Calculated properties

cerium-doped HfO₂ in the polar Pca2_1 phase, Ce on 6.25% of cation sites, (111) film, +1% epitaxial strain, one Hf₃₀Ce₂O₆₄ SQS supercell by r²SCAN+rVV10 -> mean Born effective charge on Ce atoms 5.44 e, mean Born effective charge on Hf atoms 5.23 e, mean Born effective charge on O atoms -2.62 e